Computed values

rev-vdW-DF2 run on CH₂NH adsorbed on the ZrAl₃(110) surface, D0₂₃ structure, Al-terminated finished: zero-point energy change on adsorption = 0.06 eV, net Bader charge on the adsorbate = -1.48 e, work function change on adsorption (one adsorbate per 1.47 nm²) = -0.08 eV, highest harmonic wavenumber of the adsorbate = 3312 cm-1
rev-vdW-DF2 run on CH₃CH(CH₃)NCHCHNC(CH₂)CH₃ on Al-terminated NiAl(100) finished: zero-point energy change on adsorption = 0 eV, net Bader charge on the adsorbate = -3.11 e, work function change on adsorption (one adsorbate per 1.49 nm²) = -0.52 eV, highest harmonic wavenumber of the adsorbate = 3072 cm-1
rev-vdW-DF2 run on CH₃N(CH₃)CH₂C(CH₃)O on Al-terminated Ni₂Al₃(101̄1) finished: zero-point energy change on adsorption = 0.07 eV, net Bader charge on the adsorbate = -1.64 e, work function change on adsorption (one adsorbate per 1.21 nm²) = -0.42 eV, highest harmonic wavenumber of the adsorbate = 3038 cm-1